Compound  Symmetry  Theory  Remark  Result
Tl3La2HoSe6  #12  r2SCAN+rVV10  4f levels left out  theoretical smallest valence-to-conduction band separation at the same k-point 1.97 eV; theoretical band-gap energy (incl. SOC) 1.55 eV; theoretical minimum direct band gap with spin-orbit coupling 1.93 eV
Cu2ZnAlSe4  #121  r2SCAN meta-GGA  -  imaginary part of the interband dielectric function at 0.5 eV 13; imaginary part of the interband dielectric function at 0.75 eV 5.9; imaginary part of the interband dielectric function at 1 eV 3.1; imaginary part of the interband dielectric function at 1.25 eV 0.95; imaginary part of the interband dielectric function at 1.5 eV 0.32; imaginary part of the interband dielectric function at 2 eV 1.1
Y3Ni19B10  #12  r2SCAN meta-GGA  -  C46 -2.7 GPa
RbKZn2Br6  #15  r2SCAN+rVV10  -  volume 35.5 Å³/atom
K3TlCl4  I4/mmm  r2SCAN+rVV10  -  occupied Cl 3p band centre relative to the VBM -2.18 eV
Cu3Sn4  #166  r2SCAN meta-GGA  -  nearest-neighbour Cu–Cu distance 2.50 angstrom; shortest Cu–Sn bond length 2.67 angstrom
SrAg3Au8  #160  r2SCAN meta-GGA  -  real dielectric function ε1(633 nm) -11; ε2 at 633 nm 10
MoO3  #7  r2SCAN+rVV10  -  mh* (∥ c) 1.4 m₀; mh* (∥ b) 2.1 m₀
KAlSe2  #15  r2SCAN+rVV10 shifted to the HSE06 gap  -  long-wavelength limit of the optical refractive index n∞ 2.05; high-frequency dielectric constant ε∞ 4.20; n(589 nm) 2.12; optical birefringence (λ → ∞) 0.097; birefringence Δn at 589 nm 0.108; Abbe number (νd) 20
CaLaAgS3  Pnma  r2SCAN meta-GGA  -  conduction-band effective mass 1.80 m₀
CeCuGe  P63/mmc  r2SCAN meta-GGA  -  average Bader volume per Ce atom 21.4 Å³; average Bader volume per Cu atom 17.3 Å³; average Bader volume per Ge atom 24.8 Å³
V3O5F  Pmn21  r2SCAN+U shifted to the HSE06 gap  -  theoretical absorption onset energy minus bandgap 0.14 eV; E_onset (direct absorption, α = 10/μm) 1.64 eV; direct-transition absorption coefficient α(589 nm) 30 per μm; ideal solar cell efficiency η (thickness L = 0.5 μm, direct absorption) 27.9 %
Sr2CeThAs4  P2/m  r2SCAN+rVV10  -  bulk modulus K 64 GPa
Sr2Cu4Zn3Ga  #115  r2SCAN meta-GGA  -  Sr 4d PDOS at EF (states/eV/Sr atom) 0.60; Cu 3d PDOS at EF (states/eV/Cu atom) 0.077; Zn 3d PDOS at EF (states/eV/Zn atom) 0.007; Ga 4s PDOS at EF (states/eV/Ga atom) 0.035; Ga 4p PDOS at EF (states/eV/Ga atom) 0.77
VNiGa2  P4/mmm  r2SCAN meta-GGA  -  3d orbital population per V atom (occupied states) 4.1; occupied V 3d band center relative to the Fermi level -1.92 eV; 3d orbital population per Ni atom (occupied states) 8.8; occupied Ni 3d band center relative to the Fermi level -2.15 eV; 4s orbital population per Ga atom (occupied states) 1.1; occupied Ga 4s band center relative to the Fermi level -7.55 eV
BiMg2O2(PO4)  Pnma  r2SCAN meta-GGA  -  shortest P–O bond length 1.52 angstrom; shortest Mg–O bond length 1.96 angstrom; shortest Bi–O bond length 2.19 angstrom